Simulation summary

Q: What does ωB97X-D3(BJ) give for gaseous GaCl2(StBu)⁺ (doublet, cation of: (tert-butanethiolato)dichlorogallium)?
A: The distance from the gallium centre to a ligand chlorine atom is 2.077 Å, the Ga–S distance is 2.316 Å, the Cl-Ga-Cl bond angle is 134 degrees and the chlorine–gallium–sulfur angle is 113 degrees.

Task: estimate the ωB97X-D3(BJ) result for gaseous GaCl3(NCMe) (name: (acetonitrile)trichlorogallium).
Answer: distance from the gallium centre to a ligand chlorine atom 2.144 Å, Ga–N distance 2.072 Å, Cl-Ga-Cl bond angle 117 degrees and chlorine–gallium–nitrogen angle 101 degrees

Task: estimate the ωB97X-D3(BJ) result for gaseous GaCl(NEtMe)⁻ (singlet, anion of: chloro(ethylmethylamido)gallium).
Answer: Ga–Cl distance 2.410 Å, Ga–N distance 1.937 Å and chlorine–gallium–nitrogen angle 96 degrees

Task: estimate the ωB97X-D3(BJ) result for the gas-phase ligand-exchange reaction Ga(CH₃)₃ + AlCl₃ → Ga(CH₃)₂Cl + Al(CH₃)Cl₂.
Answer: new Ga–Cl bond length in the first product 2.17 Å, Mayer's bond order for the new gallium-chlorine bond in the first-listed product 1.04, charge on Ga in the first product from Hirshfeld population analysis 0.53 e, Al-C distance (new bond, second product) 1.93 Å, Mayer bond order between the newly bonded Al and C atoms in the second product 1.13 and Hirshfeld (stockholder) charge on the second product's Al atom 0.56 e

Q: What does ωB97X-D3(BJ) give for gaseous GaClI (name: chloroiodogallium)?
A: The Ga–Cl distance is 2.157 Å, the Ga–I distance is 2.489 Å and the chlorine–gallium–iodine angle is 119 degrees.

Task: estimate the ωB97X-D3(BJ) result for gaseous GaCl(NH2)2⁻ (doublet, anion of: diamidochlorogallium).
Answer: Ga–Cl distance 2.332 Å, distance from the gallium centre to a ligand nitrogen atom 1.920 Å, smallest Cl–Ga–N valence angle 102 degrees, ∠(Cl–Ga–N)_max 111 degrees and N-Ga-N bond angle 108 degrees

Task: estimate the ωB97X-D3(BJ) result for gaseous GaCl2(OSiH3) (name: dichloro(siloxo)gallium).
Answer: distance from the gallium centre to a ligand chlorine atom 2.114 Å, Ga–O distance 1.755 Å, Cl-Ga-Cl bond angle 121 degrees, smallest Cl–Ga–O valence angle 119 degrees and ∠(Cl–Ga–O)_max 120 degrees

Task: estimate the ωB97X-D3(BJ) result for gaseous GaCl2(OPh) (name: dichloro(phenoxo)gallium).
Answer: distance from the gallium centre to a ligand chlorine atom 2.105 Å, Ga–O distance 1.770 Å, Cl-Ga-Cl bond angle 121 degrees, smallest Cl–Ga–O valence angle 117 degrees and ∠(Cl–Ga–O)_max 122 degrees